First-principles data

1. a single Co adatom on two layers of pseudomorphic Cu on Ru(0001): RPBE (remark: not checked against measurements; the added element's arrangement is assumed) E<sub>exch</sub>, barrier for swapping with a top-layer atom 0.569 eV
2. F-decorated O vacancy near the interface of amorphous ZrO<sub>2</sub> on amorphous Al<sub>2</sub>O<sub>3</sub>, within non-crystalline Al<sub>2</sub>O<sub>3</sub>, 0.1 Å from interface no. 1: HSE06 hybrid DFT (remark: one site in one model) total spin magnetization in charge state +1 0.00 μ_B, minimum bond length at the F atom (F–Al bond), charge state +1 1.827 Å, Q(F) from IAO analysis, charge state +1 -0.52 e
3. wurtzite AlN, H<sub>i</sub>–C<sub>N</sub> center, charge +4, C1 symmetry, atom: the defect's C, with 1 H, 2 N and 2 Al as neighbours: r2SCAN meta-GGA (remark: the structure may be metastable in r2SCAN) highest single-atom vibrational wavenumber with all other atoms frozen 1105 cm⁻¹, Einstein wavenumber along the intermediate principal axis (all other atoms fixed) 800 cm⁻¹, lowest principal Einstein frequency of the atom with the rest of the lattice held fixed 528 cm⁻¹
4. the reactant complex of the gas-phase protolysis In(OH)2F + H2O → In(OH)3 + HF, singlet: ωB97X-D3(BJ) d(H–F) for the bond formed by the reaction 2.41 Å, H-F MBO (bond formed on reaction) 0.02